Simulation summary

We ran r²SCAN+rVV10 on w-GaN:B with B at 16.7% of cation sites (Ga40B8N48 SQS (one configuration), (0001) film strained biaxially by 0%, homogeneous +P to -P or reverse switching through the layered hexagonal structure) and found that its switched charge density along c divided by two (Ps) is 142.1 μC cm⁻², its anion switching displacement relative to the cations (mean) is 1.233 Å and its effective charge per anion over the polarization reversal path is -2.96 e.